Calculated properties

r2SCAN meta-GGA predicts that the Nb5 Ni1(010) surface (Cmmm) (film thickness 13.2 Å) has a WF of 4.54 eV.
DFT-LDA gives the (001) surface of VMo2 (I4/mmm) (9.2 Å film) a WF of 4.44 eV.
DFT (PBEsol) predicts that the (001) surface of YCu3P2 (C2/m) (19.0 Å film) has a WF of 2.60 eV.
HSE06 hybrid DFT predicts that the (110) surface of Ta3NbMo2 (P4/mmm) (9.1 Å film) has a WF of 4.69 eV.
r2SCAN meta-GGA gives the Ir1 Zr3(100) surface (I-42m) (film thickness 13.3 Å) a WF of 3.36 eV.
r2SCAN+rVV10 gives the (110) surface of Co8Si (I4/mmm) (20.8 Å film) a WF of 4.48 eV.
DFT (PBEsol) predicts that the Ag3 Au2 Pd2(110) surface (C2/m) (film thickness 7.3 Å) has a WF of 4.99 eV.
DFT (PBEsol) predicts that the Ag1 Au2 Cu1 Sn2(001) surface (Immm) (film thickness 20.3 Å) has a WF of 4.60 eV.
r2SCAN meta-GGA gives the Ca1 Ni1 Sb2(100) surface (P4/nmm) (film thickness 10.8 Å) a WF of 4.20 eV.
DFT (PBEsol) predicts that the Ge1 La1 N1 Ni2(100) surface (Cmcm) (film thickness 3.7 Å) has a WF of 3.38 eV.
HSE06 hybrid DFT gives the (010) surface of Rh2B (Pnma) (3.8 Å film) a WF of 4.66 eV.
HSE06 hybrid DFT gives the Au4 Hf1 Sc1(010) surface (C2/m) (film thickness 3.5 Å) a WF of 4.25 eV.